First-principles data

Within DFT (PBEsol), Co3Al2 (R-3m) is found to have a D(E) averaged from about 0.2 eV below to about 0.2 eV above EF of 1.101 states/eV per atom, a spin polarization near the Fermi level of -67.78 % and a largest atomic spin magnetic moment of 0.892 μB.
Ag3Ge (Pmmn) was studied in PET-MAD-S 1.6 (machine-learned potential), where its compression modulus equals 95 GPa.
Within DFT-LDA, Ba2IrScO6 (Fm-3m) is found to have a D(E) averaged from about 0.2 eV below to about 0.2 eV above EF of 0.687 states/eV per atom.
Within PET-OMat-S+D3(BJ) (machine-learned potential), AsNS2F6 (C2/m) (at 2 GPa) is found to have a volume per atom of 14 Å3/atom.
CaBi2HfO6 (P-6m2) was studied in DFT (PBEsol), where its strong-absorption edge at α = 10 × 10⁴ cm⁻¹ equals 2.766 eV, its reflectivity at 589 nm equals 21.97 %, its 589 nm refractive index equals 2.760, its extinction coefficient at 589 nm equals 0.103, its 193 nm refractive index equals 1.838 and its extinction coefficient at 193 nm equals 1.460.
Within AM05, Sr3SnS (Pm-3m) is found to have a compression modulus of 33 GPa.
Within DFT-LDA, VCuCd2 (P4/mmm) is found to have a D(E) averaged from about 0.4 eV below to about 0.4 eV above EF of 0.784 states/eV per atom and a largest atomic spin magnetic moment of 1.755 μB.
Ag2MnSeO6 (R3) was studied in DFT (r2SCAN), where its volume per atom equals 12 Å3/atom.
CO2 (P42/mnm) was studied in r²SCAN+D3(BJ)-ATM, where its energy relative to the Pa-3 phase equals 8.70 meV/atom.
Within DFT (PBEsol), Pt7Ag (Fm-3m) is found to have a longitudinal wave velocity of the polycrystalline aggregate of 4.306 km s⁻¹, a polycrystalline transverse sound velocity of 2.007 km s⁻¹ and a Debye characteristic temperature from elastic data of 272.0 K.
Within rMS-RPBEl, Mg4PbSiO8 (P3m1) is found to have a computed Eg (direct) of 2.139 eV.
Mn2Rh3Sb (P-3m1) was studied in PET-OMat-S (machine-learned potential), where its compression modulus equals 168 GPa.
RuCoPbO6 (P312) was studied in DFT (PBEsol), where its D(E) averaged from about 0.2 eV below to about 0.2 eV above EF equals 0.421 states/eV per atom, its spin polarization near the Fermi level equals 42.44 % and its largest atomic spin magnetic moment equals 0.637 μB.
Mg2HgO3 (P2/m) (on the lattice of Mg2CdO3) was studied in r²SCAN-L, where its strong-absorption edge at α = 10 × 10⁴ cm⁻¹ equals 2.500 eV, its reflectivity at 589 nm equals 18.99 %, its 589 nm refractive index equals 2.500, its extinction coefficient at 589 nm equals 0.306, its 193 nm refractive index equals 1.598 and its extinction coefficient at 193 nm equals 0.820.
Pd3Si4 (C2/m) was studied in DFT (r2SCAN), where its E_f equals -0.3 eV/atom.
Within DFT (r2SCAN), RbTlZn2P2 (P-3m1) is found to have a volume per atom of 25 Å3/atom.
Within DFT (r2SCAN), Ga7N5P2 (I-4m2) (+2% uniaxial deformation along [001]) is found to have a ⟨ε⊥⟩ of -0.643 %.
Ge10SiC (Cm) was studied in DFT-LDA (remark: doubtful: it includes the strain energy of another functional's geometry), where its E_f equals 0.2 eV/atom.
SrLiSeF (P4/nmm) was studied in PET-MAD-S 1.6 (machine-learned potential), where its elastic stiffness coefficient c44 equals 33.20 GPa, its Poisson's ratio νH in the Hill approximation equals 0.258, its longitudinal wave velocity of the polycrystalline aggregate equals 4.388 km s⁻¹, its polycrystalline transverse sound velocity equals 2.507 km s⁻¹ and its Debye characteristic temperature from elastic data equals 310.0 K.
K2CdGeSe3S (Cm) was studied in hybrid DFT (HSE06), where its a equals 6.811 Å, its length of lattice vector b equals 11.38 Å, its c lattice constant equals 6.635 Å, its density equals 3.995 g/cm^3 and its mean nearest-neighbor separation equals 2.594 Å.
MgPbZn2Se2S2 (Cm) was studied in DFT (r2SCAN), where its hole effective mass (harmonic mean over directions) equals 0.686 m0.
Within mBEEF, PtNi2In4 (R-3m) is found to have a D(E) averaged from about 0.2 eV below to about 0.2 eV above EF of 0.534 states/eV per atom.
Ca3HfSnO7 (I4mm) was studied in WC, where its hole effective mass (harmonic mean over directions) equals 1.262 m0.
NbRhNi2 (P4/mmm) was studied in DFT (r2SCAN), where its E_f equals -0.4 eV/atom.